With r2SCAN+rVV10, we obtain for one He atom in a-TiSi2O6 (at one cell's bottleneck, in a ring of 3 Ti, 3 Si and 6 O atoms, centred 2.24 Å from the nearest atom of the undisturbed glass, closest contact He to O 2.38 Å, at the transition state) (remark: a learned potential made the glass) a largest harmonic wavenumber of the guest species with the host immobilized of 410 1/cm and a 2nd highest harmonic frequency of the guest (host atoms fixed) of 380 1/cm.
With r2SCAN+rVV10, we obtain for one He atom in SiN:H (Si-rich, amorphous, H content 13 at.%, model Si52N56H16) (at rest in the lowest-energy site of one cell, centered 2.15 Å from the nearest atom of the pristine glass, shortest contact He–H 2.19 Å) (remark: the glass is a bond-switching model) a largest harmonic wavenumber of the guest species with the host immobilized of 200 1/cm, a 2nd highest harmonic frequency of the guest (host atoms fixed) of 150 1/cm and an ω_harm of the guest (3rd highest mode, fixed host) of 100 1/cm.